Simulation summary

crystal & space group & case & method & remark & result \\
\hline
hexagonal La2O3 & P-3m1 & Cu on La's site, charge +2, spin 1, about C1 symmetry, nucleus: O with 5 La at 2.67 to 2.78 Å and 2 O at 2.95 to 2.98 Å, with the most spin, mean of 2 alike & HSE06 & a lower, rearranged state exists & isotropic hyperfine parameter a for ¹⁷O -19.9 MHz; ¹⁷O dipolar hyperfine coupling T (A∥ = a_iso + 2T) -63.7 MHz; ¹⁷O nuclear quadrupole coupling e²Qq/h -16.1 MHz; electric field gradient asymmetry parameter 0.02; N↑ − N↓ in the atom's Voronoi cell 0.897 electrons; atomic s spin population ρ_s (PAW sphere) 0.012 electrons \\
HfO₂ (hafnium oxide) & Pca2₁ & F_O–Ti_Hf pair, charge 0, spin 1/2, on the O site with 3 Hf at a mean 2.10 Å, about C1 symmetry, nucleus: O with 2 Hf at 2.01 to 2.09 Å and 1 Ti at 2.12 Å, 2.12 Å from the atom with the most spin & DD-PBE0 on HSE06 geometries & the electron may be partly the host's own & isotropic hyperfine parameter a for ¹⁷O 2.40 MHz; ¹⁷O dipolar hyperfine coupling T (A∥ = a_iso + 2T) -2.04 MHz; ¹⁷O nuclear quadrupole coupling e²Qq/h 1.80 MHz; N↑ − N↓ in the atom's Voronoi cell 0.016 electrons \\
rutile titanium dioxide & - & Ru_Ti, charge +3, spin 1/2, about Cs symmetry, nucleus: O with 1 Ru at 1.84 Å and 2 Ti at 2.11 to 2.14 Å, 1.84 Å from the atom with the most spin, mean of 4 alike & PBEsol on HSE06 geometries & - & isotropic hyperfine parameter a for ¹⁷O -0.77 MHz; ¹⁷O dipolar hyperfine coupling T (A∥ = a_iso + 2T) -14.4 MHz; ¹⁷O nuclear quadrupole coupling e²Qq/h -3.08 MHz; N↑ − N↓ in the atom's Voronoi cell 0.080 electrons \\
monoclinic ZrO2 & P21/c & C on O's site next to Hf on Zr's site, charge +3, spin 1/2, on the O site with 3 Zr at a mean 2.09 Å, about C1 symmetry, nucleus: O with 1 C at 1.38 Å and 2 Zr at 2.21 to 2.22 Å, 1.38 Å from the atom with the most spin & DD-PBE0 on HSE06 geometries & - & isotropic hyperfine parameter a for ¹⁷O -10.3 MHz; ¹⁷O dipolar hyperfine coupling T (A∥ = a_iso + 2T) -18.6 MHz; ¹⁷O nuclear quadrupole coupling e²Qq/h -7.20 MHz; N↑ − N↓ in the atom's Voronoi cell 0.107 electrons \\
alpha-alumina & R-3c & Ca_Al–Hᵢ pair, charge -1, spin 1/2, about C1 symmetry, nucleus: O with 3 Al at 1.81 to 1.93 Å, 1 H at 1.98 Å and 1 Ca at 2.08 Å, 1.98 Å from the atom with the most spin & HSE06 & this charge is never the stable one & isotropic hyperfine parameter a for ¹⁷O -52.2 MHz; ¹⁷O dipolar hyperfine coupling T (A∥ = a_iso + 2T) -9.45 MHz; ¹⁷O nuclear quadrupole coupling e²Qq/h 3.65 MHz; electric field gradient asymmetry parameter 0.60; N↑ − N↓ in the atom's Voronoi cell 0.053 electrons; atomic s spin population ρ_s (PAW sphere) 0.006 electrons \\
rutile tin dioxide & - & In_Sn–In_Sn pair, charge +1, spin 3/2, about C1 symmetry, nucleus: O with 2 Sn at 2.16 to 2.17 Å and 1 In at 2.29 Å, 2.93 Å from the atom with the most spin & DD-PBE0 on HSE06 geometries & a lower, rearranged state exists; a state with opposed spins is lower; the ground state is unsure & isotropic hyperfine parameter a for ¹⁷O -16.9 MHz; ¹⁷O dipolar hyperfine coupling T (A∥ = a_iso + 2T) -43.9 MHz; ¹⁷O nuclear quadrupole coupling e²Qq/h -13.6 MHz; N↑ − N↓ in the atom's Voronoi cell 0.900 electrons \\
HfZrO₄ (HZO) & Pc & C_O–Ta_Hf pair, polar orthorhombic phase, Hf and Zr in alternate (001) planes, charge 0, spin 1/2, on the O site with 2 Hf and 1 Zr at a mean 2.11 Å, about C1 symmetry, nucleus: O with 2 Zr at 2.03 to 2.15 Å and 1 Hf at 2.12 Å, 2.91 Å from the atom with the most spin & r2SCAN on HSE06 geometries & this charge is never the stable one; in a test radical the isotropic part was over 25% off the all-electron value & isotropic hyperfine parameter a for ¹⁷O -10.1 MHz; ¹⁷O dipolar hyperfine coupling T (A∥ = a_iso + 2T) -3.36 MHz \\
cubic Y2O3 & Ia-3 & Zr on Y's site next to Zr on Y's site, charge -1, spin 1/2, on the Y site with 6 O at a mean 2.28 Å and the Y site with 6 O at a mean 2.28 Å, about C1 symmetry, nucleus: O with 4 Y at 2.23 to 2.31 Å, 4.07 Å from the atom with the most spin & PBEsol on HSE06 geometries & - & isotropic hyperfine parameter a for ¹⁷O -7.65 MHz; ¹⁷O dipolar hyperfine coupling T (A∥ = a_iso + 2T) -1.94 MHz; ¹⁷O nuclear quadrupole coupling e²Qq/h -0.83 MHz; N↑ − N↓ in the atom's Voronoi cell 0.039 electrons \\
MgO (magnesium oxide) & - & Hf_Mg, charge +1, spin 1/2, about D4h symmetry, nucleus: O with 1 Hf at 2.08 Å and 5 Mg at 2.14 to 2.17 Å, 2.08 Å from the atom with the most spin, mean of 2 alike & r2SCAN on HSE06 geometries & in a test radical the isotropic part was over 25% off the all-electron value & isotropic hyperfine parameter a for ¹⁷O 0.97 MHz; ¹⁷O dipolar hyperfine coupling T (A∥ = a_iso + 2T) -0.71 MHz \\
alpha-quartz silica & - & N_O–Naᵢ pair, charge +1, spin 1/2, about C1 symmetry, nucleus: O with 2 Si at 1.59 to 1.62 Å, 2.74 Å from the atom with the most spin & PBEsol on HSE06 geometries & - & isotropic hyperfine parameter a for ¹⁷O -0.15 MHz; ¹⁷O dipolar hyperfine coupling T (A∥ = a_iso + 2T) -3.58 MHz; ¹⁷O nuclear quadrupole coupling e²Qq/h -4.48 MHz; N↑ − N↓ in the atom's Voronoi cell 0.020 electrons \\
HfSiO₄ (hafnium silicate) & I4₁/amd & Co_Hf, charge -1, spin 2, about C2v symmetry, nucleus: O with 1 Si at 1.59 Å and 1 Hf at 2.01 Å, 2.64 Å from the atom with the most spin, mean of 2 alike & HSE06 & - & isotropic hyperfine parameter a for ¹⁷O -1.01 MHz; ¹⁷O dipolar hyperfine coupling T (A∥ = a_iso + 2T) -1.22 MHz; ¹⁷O nuclear quadrupole coupling e²Qq/h -3.44 MHz; electric field gradient asymmetry parameter 0.01; N↑ − N↓ in the atom's Voronoi cell 0.015 electrons; atomic s spin population ρ_s (PAW sphere) 0.001 electrons \\
alpha-quartz GeO2 & P3121 & Ti on Ge's site, charge +1, spin 1/2, about C1 symmetry, nucleus: O with 1 Ge at 1.85 Å and 1 Ti at 1.99 Å, with the most spin & DD-PBE0 on HSE06 geometries & a lower, rearranged state exists & isotropic hyperfine parameter a for ¹⁷O -56.5 MHz; ¹⁷O dipolar hyperfine coupling T (A∥ = a_iso + 2T) -135 MHz; ¹⁷O nuclear quadrupole coupling e²Qq/h -14.5 MHz; N↑ − N↓ in the atom's Voronoi cell 0.924 electrons \\
beta-Ga2O3 & C2/m & Pd on Ga's site, charge 0, spin 1/2, on the Ga site with 6 O at a mean 2.00 Å, about C1 symmetry, nucleus: O with 2 Ga at 1.84 to 1.95 Å and 1 Pd at 2.02 Å, 2.02 Å from the atom with the most spin & DD-PBE0 on HSE06 geometries & - & isotropic hyperfine parameter a for ¹⁷O -22.5 MHz; ¹⁷O dipolar hyperfine coupling T (A∥ = a_iso + 2T) -5.39 MHz; ¹⁷O nuclear quadrupole coupling e²Qq/h 6.74 MHz; N↑ − N↓ in the atom's Voronoi cell 0.028 electrons \\